Q: What does r²SCAN give for BaIrP (Cmce)?
A: The lattice parameter a is 10.01 Å, the b lattice parameter is 7.712 Å, the lattice constant c is 7.708 Å, the mass density is 8.053 g/cm³, the mean NN distance is 2.618 Å and the shortest interatomic contact is 2.236 Å.

Task: estimate the r²SCAN result for Hf2CN (R3m).
Answer: lattice parameter a 3.509 Å and lattice constant c 17.07 Å